Calculated properties

Within r²SCAN, AuNiMg2N (P4/mmm, tetragonal) is found to have a zz component of the Mg electric-field-gradient tensor in its principal axis system of -2.33 ×10²¹ V/m², a quadrupole asymmetry parameter for magnesium of 0.04, a Mg quadrupolar coupling constant C_Q (absolute value) of 11.2 MHz, a highest zero-field quadrupole resonance frequency of the Mg nuclei of 3.36 MHz, a zz component of the Ni electric-field-gradient tensor in its principal axis system of -1.21 ×10²¹ V/m² and a quadrupole asymmetry parameter for nickel of 0.03.